DFT results

Crystal; Method; Remark; Result
isolated Al adatom on H-covered Ru(0001) (1 ML H, fcc sites); r2SCAN+rVV10; -; "distance to the closest H atom at the transition state for the easiest surface hop 2.19 Å; transition-state height above the clean surface's topmost atom, for the lowest-barrier hop 1.59 Å; QTAIM (Bader) charge at the saddle point of the lowest-barrier hop 0.81 e; absolute value of the Hirshfeld-projected spin moment on the adatom, easiest-hop TS 0.00 μ_B"
single Rh adatom on diamond(111), with one H on each top C atom; r2SCAN+rVV10; -; "distance to the closest H atom at the transition state for the easiest surface hop 1.57 Å; transition-state height above the clean surface's topmost atom, for the lowest-barrier hop 1.03 Å; QTAIM (Bader) charge at the saddle point of the lowest-barrier hop 0.03 e; absolute value of the Hirshfeld-projected spin moment on the adatom, easiest-hop TS 0.89 μ_B"
isolated Al adatom on H-passivated Si(111) with one H per top-layer Si atom; r2SCAN+rVV10; "the adatom is only metastable, as it can react with the surface; may depend on the cell and k-mesh"; "nearest-neighbor H distance at the lowest-energy site 2.35 Å; Δz from the clean surface's topmost atom, at the most stable binding site 0.49 Å; magnitude of the adatom's Hirshfeld magnetic moment (spin only) at the lowest-energy site 0.03 μ_B"
single Co adatom on 4H-SiC(0001), with one H on each top Si atom; r2SCAN+rVV10; -; "nearest-neighbor H distance at the lowest-energy site 1.65 Å; Δz from the clean surface's topmost atom, at the most stable binding site -0.12 Å; Bader charge in the ground-state adsorption site 0.09 e; magnitude of the adatom's Hirshfeld magnetic moment (spin only) at the lowest-energy site 1.03 μ_B"
Au/TiN(111) (single adatom, 1 ML NH adsorbed at next-layer N sites); r2SCAN+rVV10; an idealized termination; "nearest-neighbor H distance at the lowest-energy site 2.13 Å; Δz from the clean surface's topmost atom, at the most stable binding site 1.68 Å; Bader charge in the ground-state adsorption site -0.55 e; magnitude of the adatom's Hirshfeld magnetic moment (spin only) at the lowest-energy site 0.00 μ_B"